DFT results

monoclinic CoFe2Cu2 (P2/m, No. 10); HSE06; E_form: 0.02 eV per atom
monoclinic Hg6SeSTe4 (C2, No. 5); r²SCAN; E_form: -0.19 eV per atom
hexagonal EuAgBi (P63mc, No. 186); PBEsol; E_form: -0.64 eV per atom
monoclinic CsKTl2O2 (Cm, No. 8); HSE06; E_form: -0.89 eV per atom
orthorhombic In5GaP5Bi (Pmm2, No. 25); PBEsol+D3(BJ) (remark: doubtful: it includes the strain energy of another functional's geometry); E_form: -0.07 eV per atom
Sr2HgI4 (R-3m); vdW-DF2; E_form: -1.78 eV per atom
rhombohedral Cs2H6GeO6 (R-3, No. 148); PBEsol; E_form: -1.38 eV per atom
tetragonal Ti4WIn3 (P4/mmm, No. 123); PBEsol; E_form: -0.18 eV per atom